Zr (space group P6_3/mmc, No. 194), Pt impurity by PBEsol on r²SCAN geometries (remark: the same calculation in r2SCAN missed its lab check on differences between solutes) -> equilibrium activation energy for diffusion by the vacancy mechanism, relative to its most stable site 3.00 eV
Ta (space group Im-3m, No. 229), Cd impurity by r2SCAN (remark: this method missed its lab check on differences between solutes) -> equilibrium activation energy for diffusion by the vacancy mechanism, relative to its most stable site 3.87 eV
W (space group Pm-3n, No. 223), K impurity by PBEsol on r²SCAN geometries (remark: the same calculation in r2SCAN missed its lab check on differences between solutes) -> equilibrium activation energy for diffusion by the vacancy mechanism, relative to its most stable site 5.38 eV
Mo (space group Im-3m, No. 229), La impurity by r2SCAN (remark: this method missed its lab check on differences between solutes) -> equilibrium activation energy for diffusion by the vacancy mechanism, relative to its most stable site 4.03 eV
Al (space group Fm-3m, No. 225), Ag impurity by optB86b-vdW on r²SCAN geometries (remark: the same calculation in r2SCAN missed its lab check on differences between solutes) -> equilibrium activation energy for diffusion by the vacancy mechanism, relative to its most stable site 1.04 eV
Ir (space group Fm-3m, No. 225), K impurity by RPBE on r²SCAN geometries (remark: the same calculation in r2SCAN missed its lab check on differences between solutes) -> equilibrium activation energy for diffusion by the vacancy mechanism, relative to its most stable site 3.11 eV
Au (space group Fm-3m), dissolved Ni by RPBE on r²SCAN geometries (remark: the same calculation in r2SCAN missed its lab check on differences between solutes) -> equilibrium activation energy for diffusion by the vacancy mechanism, relative to its most stable site 1.02 eV
Re (space group P6_3/mmc, No. 194), Y impurity by r2SCAN (remark: this method missed its lab check on differences between solutes; may not be converged with the cell's size; this route is in doubt) -> equilibrium activation energy for diffusion by the vacancy mechanism, relative to its most stable site 3.97 eV